Computed values

With DFT-r2SCAN, we obtain for La3Ru (Cmcm) a reflectance at a wavelength of 450 nm of 55 %, a reflectance at a wavelength of 550 nm of 58 %, a reflectance at a wavelength of 633 nm of 57 % and a reflectance at a wavelength of 650 nm of 56 %.
With DFT-r2SCAN, we obtain for Lu3Pd2Ga9 (Immm) a reflectance at a wavelength of 450 nm of 59 %, a reflectance at a wavelength of 550 nm of 62 %, a reflectance at a wavelength of 633 nm of 63 % and a reflectance at a wavelength of 650 nm of 63 %.